Ca<sub>2</sub>AgZn<sub>16</sub> [R3m] by r²SCAN → wavelength of the reflectance dip 600 nm, R<sub>min</sub> at the reflectivity dip 66 %